DFT results

We ran transition-state theory on r2SCAN+rVV10 on one HF molecule in hydrogenated a-SiC containing 42 atom % H (Si40C44H60 supercell) (remark: not checked against measurements; the glass is a bond-switching model; may hold only below about 10^4 Pa; uncertain by an order of magnitude or more; a real film may be far more permeable) and found that its log10 of the permeation coefficient in mol/(m·s·Pa) (low-pressure limit, 25 °C, median of 5 cells) is -27.0.
When the second transition state in the aqueous cleavage of the Ge-Ge bond of Ge(GeH3)(OH)2-GeH3 (a cluster model of germanium) by HCl (3 further explicit waters, etchant at 1 mol/L, its parts already together, direct path with no adduct; at this point: 2 H transfers) is calculated with B3LYP-D4/C-PCM, the distance between the central Ge and the leaving Ge is 4.199 Å and the imaginary-mode frequency νi (magnitude) is 504 cm-1.
When substitutional rhodium (RhSi) in diamond cubic Si in Fd-3m (charge 0, spin 1/2, about C3v symmetry, nucleus: Si with 4 Si at 2.35 to 2.36 Å, 6.06 Å from the atom with the most spin, mean of 3 alike) is calculated with r2SCAN on HSE06 geometries (remark: sensitive to the k-mesh; the isotropic part lacks core polarization), the isotropic ²⁹Si hyperfine parameter A_iso is -38.0 MHz and the A_dip(²⁹Si) (A∥ = A_iso + 2A_dip) is -4.98 MHz.
We ran ωB97X-D3(BJ) on gaseous IrH(CH2CHCH2)(OH)(CO)3 and found that its permanent dipole moment is 2.48 D.
We ran r2SCAN-D4//PBE0-D3(BJ) on the gas-phase reaction GeH3(OH) → GeH3 + OH (remark: not checked against measurements) and found that its bond dissociation enthalpy, ΔH_298 is 399.0 kJ mol⁻¹.
When polar orthorhombic (Pca21) HfO2 with Al on 6.25% of the cation sites and compensating vacancies on 1.56% of the O sites (clamped to the polar phase's (001) plane at +1% biaxial strain, in its own lowest orientation, one quasi-random Hf30Al2O63 cell) is calculated with r2SCAN+rVV10 (remark: not checked against measurements), the energy difference from the polar Pca2_1 film, E − E_film(Pca2_1) is -5.2 meV per formula unit.
We ran r2SCAN-D4//ωB97X-D3(BJ) on the gas-phase abstraction Ir(EtCp)(chd) + OH → Ir(cyclo[C(CH2CH2)CHCHCHCH])(chd) + H2O (chd: 1,3-cyclohexadiene) (remark: the same calculation in ωB97M-V missed its lab check on activation energies) and found that its enthalpy of activation at 298 K (doublet pathway, from separated reactants) is -34.9 kJ mol⁻¹.
We ran DFT (LDA) on monoclinic (P21/c) HfO2 with V on 6.25% of the cation sites and N on 3.12% of the anion sites (stress-free, one quasi-random Hf30V2O62N2 cell) (remark: not checked against measurements) and found that its direction-averaged optical permittivity is 5.24.
We ran harmonic transition-state theory on optB88-vdW//rev-vdW-DF2 on the reaction Ir(MeCp)(chd)* + O* → Ir(cyclo[CH2CHCHCHCHCH])(MeCp)* + OH* on Ir(211) (chd: 1,3-cyclohexadiene) (remark: the same calculation in rev-vdW-DF2 missed its lab check on barriers; a much lower path may exist) and found that its log10 k_fwd (s⁻¹ per site, unit coverages) at 200 °C is -7.0, its log10 k_fwd (s⁻¹ per site, unit coverages) at 300 °C is -3.7 and its log10 k_fwd (s⁻¹ per site, unit coverages) at 400 °C is -1.3.
We ran DFT-r2SCAN on Y3Ag3Ga8 in Immm (r²SCAN geometry, a < b < c setting) and found that its G/A (ballistic) across (001) is 0.235 ×10¹⁵ S/m², its G/A (ballistic) across (100) is 0.253 ×10¹⁵ S/m², its G/A (ballistic) across (010) is 0.169 ×10¹⁵ S/m², its G/A (ballistic) across (110) is 0.243 ×10¹⁵ S/m², its G/A (ballistic) across (101) is 0.250 ×10¹⁵ S/m² and its G/A (ballistic) across (011) is 0.209 ×10¹⁵ S/m².
We ran CCSD(T)//ωB97X-D3(BJ) on the vapor-phase ligand metathesis of MoOCl4 with SiH2Cl2 giving MoH(O)Cl3 and SiHCl3 (remark: not checked against measurements) and found that its ΔH of reaction at 298 K is -43.8 kJ mol⁻¹.
We ran DFT-r2SCAN on NaPt3B in P6/mmm (cell and coordinates from the r²SCAN meta-GGA) and found that its ρ₀λ product along a (constant mean free path approximation) is 13.9 ×10⁻¹⁶ Ω m², its resistivity–mean free path product for transport along c, constant-λ approximation is 12.4 ×10⁻¹⁶ Ω m² and its ratio λ/⟨σ⟩ of mean free path to direction-averaged conductivity (constant λ) is 13.4 ×10⁻¹⁶ Ω m².